| crystal | symmetry | case | theory | calculated bandgap energy [eV] | measured |
|---|---|---|---|---|---|
| GaPSe₄ | I4̄ | - | HSE06@PBE | 2.4 | - |
| Al₆P₃AsSb₂ | Pm | - | r2SCAN0 | 2.2 | - |
| Ba₂Ta₂O₇ | Imma | +0.75% (010) biaxial strain | r²SCAN | 3.4 | - |
| TiTaSi4 | Pm | - | GGA-PBE | 0.0 | - |
| Mg₂CdZn₃O₆ | Pmmm | under biaxial strain of +1.6% in the (001) plane, other dimensions fixed | r²SCAN | 1.4 | - |
| ScAlN2 | P3m1 | - | HSEsol | 4.5 | - |
| 4H-GeC | P63mc | +1% biaxial strain in the (0001) plane | LDA | 2.3 | - |
| K2Au2Zr2PN3 | Fmm2 | - | GGA-PBE | 0.7 | - |
| Cd₂SSe | P3m1 | -0.5% (0001) biaxial strain | HSE06@PBE | 1.4 | - |
| Y3Al2BN6 | P3m1 | - | HSE06@PBE | 2.8 | - |
| BiSeCl | Pnma | - | HSE06@PBE | 2.3 | - |
| La | Im3̄m | - | SCAN | 0.0 | band gap = 0 eV (γ, metallic, no gap) |